LaGa₆ (space group Pm3̄m) by WC → energy of formation 0.31 eV per atom
rock-salt GaN (space group Fm-3m) by DFT-HSE06 → calculated smallest direct gap 4.096 eV [measured: GaN (wurtzite, P63mc): band gap 3.39 eV (298 K)]
TiWS₂Se₂, two-dimensional structure by DFT-r2SCAN → density of states within about 0.2 eV of the Fermi level 0.349 states/eV per atom
HfTi₂VO₈ (space group P4̄m2) by DFT-PBEsol → lattice constant a 3.810 Å, lattice constant c 9.694 Å, density 5.346 g/cm³, mean distance to the nearest neighbour 1.946 Å, shortest distance from V to its first shell of neighbours 1.915 Å, longest distance from V to its first shell of neighbours 1.927 Å
InAlSb2 (space group R3m) by DFT-PBE → volume 33.2 Å³ per atom
NaBiTeSe (space group P3m1), ordered P3m1 structure with 50% unlike-atom pairs by MACE-MPA-0 (machine-learned potential) → volume 38.3 Å³ per atom
Fe₂O₃ (space group R3̄c), (0001) in-plane biaxial strain of -1% by DFT-r2SCAN → density of states within about 0.2 eV of the Fermi level 0.267 states/eV per atom, spin polarisation near the Fermi level -100 %, largest spin moment on one atom 0.962 μB [measured: unstrained Fe2O3 (α, corundum, R-3c): ordered moment 5 μB (for Fe)]
YIn₃N₄ (space group Cmmm), (100) in-plane biaxial strain of -1.5% by MACE-MPA-0 (machine-learned potential) → volume 13.2 Å³ per atom
GeSiN₂O (space group Cm), (001) in-plane biaxial strain of -1.5% by PET-OMat-S (machine-learned potential) → volume 12.7 Å³ per atom
zinc-blende GaP, (001) in-plane biaxial strain of -1% by HSE06@PBE → calculated band gap 2.20 eV [measured: GaP (F-43m): band gap 2.25 eV (p-type)]
La₄Mn₃FeSi₄ (space group I4̄2m) by PW91 → density of states within about 0.4 eV of the Fermi level 0.904 states/eV per atom, spin polarisation near the Fermi level -40.45 %, largest spin moment on one atom 2.156 μB
In₂GaSb₃ (space group P3m1), (0001) in-plane biaxial strain of +3% by DFT-r2SCAN (remark: doubtful) → density of states within about 0.2 eV of the Fermi level 0.030 states/eV per atom
YNi₂Al₃ (space group P6/mmm), (112̄0) in-plane biaxial strain of -3% by DFT-PBE (remark: doubtful: the average over energy may be far from the value at the Fermi level itself, and can even change the other way) → density of states within about 0.4 eV of the Fermi level 0.480 states/eV per atom
Cr2AlSbSe6 (space group R3) by DFT-PBEsol → density 5.269 g/cm³, mean distance to the nearest neighbour 2.535 Å, lattice constant a 6.347 Å, lattice constant c 19.69 Å, mean distance from the Sb site to its 8 nearest neighbours 2.969 Å
ordered Mg₀.₆₂₅Zn₀.₃₇₅Se (space group R3m) by MACE-MPA-0+D3(BJ) (machine-learned potential) → lowest optical phonon at the zone centre (negative if imaginary) 35.82 cm⁻¹
NiZnN₂Cl₂ (space group Amm2) by rev-vdW-DF2 → calculated band gap 0.00 eV